{"compound": "trigonal Sr2LaFe2RuO9", "space_group": "P-3m1", "method": "vdW-DF-C09", "remark": "doubtful: it includes the strain energy of another functional's geometry", "mixing energy relative to Sr2LaFe3O9 and Sr2LaRu3O9 in the P-3m1 structure [meV/atom]": -2.702}
{"compound": "monoclinic Al4Se3S2", "space_group": "C2/m", "method": "HSE06 hybrid DFT", "formation enthalpy [eV/atom]": -0.80}
{"compound": "Ba2FeSbO6", "space_group": "Fm-3m", "method": "DFT (PBEsol)", "remark": "not the ground state", "isotropic Poisson ratio (VRH)": 0.268, "vL (polycrystal) [km s⁻¹]": 6.155, "polycrystalline transverse sound velocity [km s⁻¹]": 3.463, "ΘD (elastic) [K]": 485.5}
{"compound": "LaCu2BiO2Se2", "space_group": "P4mm", "method": "DFT (PBEsol)", "formation enthalpy [eV/atom]": -1.36}